Calculated properties

* Cs2MgPbSe2S2 (C2, no. 5): HSE06 heat of formation -0.97 eV/atom
* TiCu3S4 (I-42m, no. 121): vdW-DF3-opt2 heat of formation -0.70 eV/atom
* Ba2SrPbPt2O6 (Cm, no. 8): LDA (remark: doubtful: it includes the strain energy of another functional's geometry) heat of formation -2.02 eV/atom
* TiNb2VN4 (Pmm2, no. 25): r2SCAN+SOC heat of formation -1.40 eV/atom